crystal; symmetry; system; functional; remark; binding energy to the dislocation (positive = attractive) at a Fermi level 0.34 eV above the VBM [eV]; binding energy to the dislocation (positive = attractive) at a Fermi level 1.66 eV above the VBM [eV]
carborundum; F-43m, No. 216; Be on Si's site at the C core of the Lomer edge dislocation, Burgers vector 1/2⟨110⟩, line along ⟨110⟩, glide plane (001), core structure: 5/7 ring, one defect per 12.3 Å of line; r2SCAN; "this method missed its lab check in Si; the crystal between the cell's cores is strongly sheared"; 1.58; 0.96